Simulation summary

## rock-salt NbC [Fm-3m], -1.6% biaxial strain in the (110) plane
r²SCAN results
electronic density of states near the Fermi level (within about 0.2 eV): 0.344 states/eV per atom
Fermi velocity averaged over the Fermi surface: 8.511 10⁵ m/s
total energy per atom referenced to zero strain: 11.85 meV atom⁻¹
mean in-plane stress (negative in compression): -10.96 GPa

## trigonal Ta2MoSe4Te2 [P3m1]
HSE06 results
electronic density of states near the Fermi level (within about 0.2 eV): 0.539 states/eV per atom